At the PBEsol level, HfS2 (space group Fd-3m) shows a volume of 22.2 Å3/atom. According to r²SCAN, ordered In₀.₅Al₀.₅P₀.₅As₀.₅ (space group P222₁) has a volume of 24.2 Å3/atom.